First-principles data

DFT-PBE predicts that MgCdO2 (P-4m2) (remark: doubtful: it includes the strain energy of another functional's geometry) has a formation energy referenced to the F4̄3m phases of CdO and MgO of 5.919 meV atom⁻¹.